crystal & symmetry & functional & remark & mean distance from the Au site to its 4 nearest neighbours [Å] \\
\hline
Au$_{4}$CoSn$_{2}$S$_{7}$ & #5 & DFT-HSE06 & not the ground state & 2.763 \\
AuCd$_{2}$InSe$_{4}$ & #8 & DFT-r2SCAN & - & 2.700 \\
Au2ZnSiSe2Te2 & C2 & DFT-PBEsol & - & 2.711 \\
Au$_{2}$SO$_{3}$ & #14 & DFT-r2SCAN & - & 2.537 \\